First-principles data

## gaseous GeMe3Cl, name: chlorotrimethylgermane
binary-encounter-Bethe (BEB) theory on Hartree-Fock orbitals with an ωB97M-V threshold results
remark: not checked against measurements
electron-impact TICS at 100 eV: 14.7 Å²
electron-impact TICS at 200 eV: 11.4 Å²
electron-impact TICS at 500 eV: 6.51 Å²
electron-impact TICS at 1000 eV: 3.91 Å²

## dissociation of adsorbed SiH<sub>2</sub>N(CH<sub>3</sub>)<sub>2</sub> into SiHN(CH<sub>3</sub>)<sub>2</sub>* and H* on Si-terminated NbSi<sub>2</sub>(10-12)
harmonic transition-state theory on RPBE//rev-vdW-DF2 results
log10 of the forward rate constant in s⁻¹ at 200 °C: 9.2
log10 of the forward rate constant in s⁻¹ at 300 °C: 9.9
log10 of the forward rate constant in s⁻¹ at 400 °C: 10.4
log₁₀(k_−1/s⁻¹), reverse step, per site with θ = 1 for each reacting adsorbate, T = 300 °C: 9.2

## clean TiN(100), reaction [C2H5O]* + MoF6 → F* + [C2H5O]MoF5 at a full inhibitor layer of ethanol (bound by EtOH → C2H5O* + ½ H2; 6.7 per nm²), A = 1.78 nm² per cell
optB88-vdW//r²SCAN+rVV10 results
remark: not checked against measurements; from a constrained structure, not a true saddle
E<sub>TS</sub> relative to the separated reactants: -0.02 eV

## gas-phase dissociative electron attachment e⁻ + InMeBr → InMe⁻ + Br
r²SCAN-D4//ωB97X-D3(BJ) results
remark: not checked against measurements
E<sub>th</sub> (thermochemical, 0 K): 2.21 eV

## calcium- and hafnium-codoped wurtzite AlN, with 8.33% and 8.33% of cation sites occupied, respectively, (0001) thin film under -2% biaxial strain, one quasirandom Al<sub>40</sub>Ca<sub>4</sub>Hf<sub>4</sub>N<sub>48</sub> supercell, monodomain state
PBEsol results
remark: not checked against measurements
33 component of the piezoelectric stress tensor e: 1.34 C m⁻²
31 component of the piezoelectric stress tensor e: -0.74 C m⁻²
15 component of the piezoelectric stress tensor e: -0.52 C m⁻²
e<sub>31</sub>,f: -1.25 C m⁻²

## reaction [Si(C<sub>6</sub>H<sub>4</sub>O<sub>2</sub>)<sub>2</sub>(OH)<sub>2</sub>]²⁻ + C<sub>6</sub>H<sub>6</sub>O<sub>2</sub> ⇌ [Si(C<sub>6</sub>H<sub>4</sub>O<sub>2</sub>)<sub>3</sub>]²⁻ + 2 H<sub>2</sub>O in aqueous solution, ligand, in any protonation state: catecholate
r²SCAN-D4/SMD//B3LYP-D4 with no outer waters results
remark: not checked against measurements, and ωB97M-V/SMD's mean absolute error on binding constants is 8.1 log units
common logarithm of the reaction equilibrium constant at 25 °C: 8.8

## a-InGaZnO (In:Ga:Zn = 1:3:6), H atom (neighbours Zn at 1.62 Å (which has 3 O), Zn at 1.89 Å (4 O); nearest O at 2.65 and 2.88 Å) at an O vacancy holding one H (charge 0; as H on metal; the missing O was bonded to 2 Ga and 2 Zn; nearest metals Zn at 1.8 Å, Zn at 2.2 Å, Ga at 2.7 Å, Ga at 3.1 Å and Ga at 3.4 Å)
r2SCAN results
remark: a learned potential made the glass; this form is never the stable one in HSE06
integrated s spin density within the atom's PAW sphere: 0.001 electrons

## a-HfO<sub>2</sub> (6.7 OH/nm²), reaction O-[C4H12NSi]* + HfCp(NMe2)3 → O-Hf(C5H5)(NMe2)2* + [C4H12NSi]NMe2 (HfCp(NMe2)3 = (cyclopentadienyl)tris(dimethylamido)hafnium) at a full inhibitor layer of bis(dimethylamino)dimethylsilane (bound by SiMe2(NMe2)2 + H* → SiC4H12N* + C2H7N; 1.7 per nm²), less one molecule per cell,, A = 1.19 nm² per cell
HSE06-D3(BJ)//r²SCAN+rVV10 results
remark: not checked against measurements; from a constrained structure, not a true saddle; one patch of a glass that a learned potential made
E<sub>TS</sub> relative to the separated reactants: 0.55 eV
energy barrier with respect to the adsorbed state: 2.25 eV

## transformation of H<sub>2</sub>O<sub>2</sub> plus SiH(OH)(GeH<sub>3</sub>)<sub>2</sub> into H<sub>2</sub>O plus SiH(OH)(GeH<sub>3</sub>)(OGeH<sub>3</sub>) under aqueous conditions, un-ionized molecules at 1 M in pure water, without explicit solvation
ωB97M-V/C-PCM//B3LYP-D4 results
remark: checked against only a few measurements
Gibbs free energy change for the reaction at 25 °C: -452.2 kJ mol⁻¹

## single BN sheet on a polar monolayer Al<sub>2</sub>Se<sub>3</sub> substrate of the α-In<sub>2</sub>Se<sub>3</sub> structure type, √7×√7 on √3×√3 cells, rotated by 11°, the polar layer strained to fit, as the polar layer's dipole switches from away from BN to toward it
HSE06 on r²SCAN+rVV10 geometries results
remark: not checked against measurements
shift of the BN valence band maximum relative to that of the polar layer: -1.892 eV
change in the average electrostatic potential at the BN atoms relative to that at the polar-layer atoms: 1.878 V

## fcc-Ir(100) + 1 C adatom/cell, 118 Å² surface supercell
LAK + Boltzmann transport results
remark: the same calculation in r2SCAN missed its lab check
surface diffuseness 1 − p (0 = fully specular): 0.416
resistivity increase due to surface scattering times film thickness, per surface, for thick films: 3.13 μΩ cm nm
defect cross-section for diffuse scattering: 17.8 Å²
Δ(ρt) relative to the clean surface, per defect per nm²: 1.33 μΩ cm nm

## clean Co(0001) surface, reaction HfCl4 → HfCl3* + Cl* at a full inhibitor layer of bis(dimethylamino)dimethylsilane (bound by SiMe2(NMe2)2 → SiC6H17N2* + ½ H2; 0.7 per nm²), 1.47 nm² periodic slab, gas held at 10 Pa
transition-state theory on r²SCAN+rVV10 results
remark: not checked against measurements; with estimated vibrations
Arrhenius activation energy referenced to the adsorbed state at 250 °C: 0.36 eV
log₁₀ of the Arrhenius prefactor for the surface reaction starting from the adsorbed state, in s⁻¹, at 250 °C: 13.1
common logarithm of the forward reaction rate coefficient (per second, from the adsorbed state) at 250 °C: 9.7
log10 k<sub>r</sub> (reverse reaction, k<sub>r</sub> in s⁻¹) at 250 °C: 8.4
log10 of the site-normalised forward rate (s⁻¹) at 250 °C, reverse step neglected: 4.1

## rock-salt ScP (space group Fm-3m), r2SCAN structure
r2SCAN results
resistivity–mean free path product, constant-λ approximation: 49.1 ×10⁻¹⁶ Ω m²

## the reaction Rh(acac)(cod)* → Rh(cyclo[CH2CH2CHCHCH2CHCHCH])(acac)* + H* on Rh(111) precovered with 3.8 NH per nm², 1.57 nm² cell, acac: acetylacetonate, cod: 1,5-cyclooctadiene
RPBE//rev-vdW-DF2 results
transition-state energy relative to that on the clean surface, both referenced to the gas phase: 1.16 eV

## Si vacancy with added H near the interface of SiO2 on the polar faces of 4H-SiC, 3.2 Å from the SiO<sub>2</sub>/4H-SiC(0001) Si-face interface (interface 1), on the 4H-SiC side
HISS results
remark: one site in one model; a metastable level in HSE06; the defect moves or rebonds away from this site; the same calculation in HSE06 missed its lab check
trap energy E<sub>T</sub> − E<sub>V</sub> for the +2/+1 transition, with E<sub>V</sub> of 4H-SiC: 0.19 eV

## unsupported ultrathin film of rutile-phase TiO<sub>2</sub> (P42/mnm) consisting of 6 cation planes parallel to (100), 2×2 in-plane cell, uptake of 3 HF per face per 54 Å²
r²SCAN+rVV10 results
remark: not checked against measurements; sensitive to the arrangement of H
absolute vacuum-level difference between the two surfaces: 0.01 eV
ionisation energy change ΔIE from the bare film (bulk band-edge reference, two-face average): -0.05 eV